First-principles data

crystal & case & theory & remark & result \\
\hline
bare Cu(100) substrate & ordered monolayer of the amine C4H11N (R-NH2 → RNH2*, R = butyl), 4.51 molecules per square nanometre, with 2 in the computational cell & r2SCAN+rVV10 on rev-vdW-DF2 geometries & this kind of calculation missed its lab check; such changes were mostly too negative; not every molecule is bonded to the surface & ΔWF upon coating -1.84 eV \\
bare wurtzite ZnO(10-10) & ordered monolayer of the phosphonic acid C7H9O3P (R-PO(OH)2 → RPO3H* + H*, R = benzyl, H* on a surface anion), 2.39 molecules per square nanometre, with 2 in the computational cell & optB88-vdW on rev-vdW-DF2 geometries & this kind of calculation missed its lab check; such changes were mostly too negative; protons moved, so the layer isn't quite the equation's product & coating-induced work function change Δφ from the vacuum level shift under flat-band conditions -0.62 eV \\
bare TiN(100) surface & ordered monolayer of the phosphonic acid C12H11O3P (R-PO(OH)2 → RPO3H* + ½ H2, R = biphenyl-4-yl), 3.74 molecules per square nanometre, with 1 in the computational cell & r2SCAN+rVV10 on rev-vdW-DF2 geometries & this kind of calculation missed its lab check; such changes were mostly too negative & ΔWF upon coating 0.29 eV \\
bare Mo(110) & ordered monolayer of the carboxylic acid C5H10O2 (R-COOH → RCOO* + ½ H2, R = butyl), 3.58 molecules per nm², 1 per cell & rev-vdW-DF2 & this kind of calculation missed its lab check; such changes were mostly too negative; a carboxylate has bent over, and binds through its carbon too & ΔWF upon coating -0.94 eV \\
bare Co(0001) substrate & ordered monolayer of the phosphonic acid C12H27O3P (R-PO(OH)2 → RPO3* + H2, R = dodecyl), 4.76 molecules per square nanometre, with 1 in the computational cell & BEEF-vdW on rev-vdW-DF2 geometries & this kind of calculation missed its lab check; such changes were mostly too negative & ΔWF upon coating -1.59 eV \\
bare monoclinic HfO2(001) substrate & ordered monolayer of the carboxylic acid C9H18O2 (R-COOH → RCOO* + H*, R = octyl, H* on a surface anion), 3.79 molecules per square nanometre, with 1 in the computational cell & r2SCAN+rVV10 on rev-vdW-DF2 geometries & this kind of calculation missed its lab check; such changes were mostly too negative; includes a rearrangement of the surface & coating-induced work function change Δφ from the vacuum level shift under flat-band conditions -1.98 eV \\
bare monoclinic ZrO2(-111) substrate & ordered monolayer of the thiol C12H10S (R-SH → RS* + H*, R = biphenyl-4-yl, H* on a surface anion), 2.25 molecules per square nanometre, with 1 in the computational cell & r2SCAN+rVV10 on rev-vdW-DF2 geometries & this kind of calculation missed its lab check; such changes were mostly too negative & coating-induced work function change Δφ from the vacuum level shift under flat-band conditions -0.48 eV \\
bare Ru(0001) & ordered monolayer of the phosphonic acid C2H7O3P (R-PO(OH)2 → RPO3H* + ½ H2, R = ethyl), 4.54 molecules per nm², 2 per cell & rev-vdW-DF2 & this kind of calculation missed its lab check; such changes were mostly too negative & ΔWF upon coating -2.75 eV \\
H-terminated Si(111) (one H per surface Si atom) & ordered monolayer of the alkyne C20H38 (Si-H* + R-C≡CH → Si-CH=CHR*, R = octadecyl), 3.91 molecules per square nanometre, with 2 in the computational cell & optB88-vdW on rev-vdW-DF2 geometries & this kind of calculation missed its lab check; such changes were mostly too negative & coating-induced work function change Δφ from the vacuum level shift under flat-band conditions -0.98 eV \\
bare (101)-oriented anatase TiO2 substrate & ordered monolayer of the sulfonic acid C8H18O3S (R-SO3H → RSO3* + H*, R = octyl, H* on a surface anion), 5.17 molecules per square nanometre, with 2 in the computational cell & optB88-vdW on rev-vdW-DF2 geometries & this kind of calculation missed its lab check; such changes were mostly too negative & coating-induced work function change Δφ from the vacuum level shift under flat-band conditions -0.90 eV \\
α-Al2O3 (surface orientation (0001), no adsorbates) & ordered monolayer of the amine C12H27N (R-NH2 → RNH2*, R = dodecyl), 2.56 molecules per square nanometre, with 1 in the computational cell & rev-vdW-DF2 & this kind of calculation missed its lab check; such changes were mostly too negative & coating-induced work function change Δφ from the vacuum level shift under flat-band conditions -1.74 eV \\
H-passivated Ge(100)-2×1 surface with H–Ge–Ge–H dimers & ordered monolayer of the alkene C13H26 (Ge-H* + R-CH=CH2 → Ge-CH2CH2R*, R = undecyl), 3.13 molecules per square nanometre, with 1 in the computational cell & r2SCAN+rVV10 on rev-vdW-DF2 geometries & this kind of calculation missed its lab check; such changes were mostly too negative & coating-induced work function change Δφ from the vacuum level shift under flat-band conditions -0.58 eV \\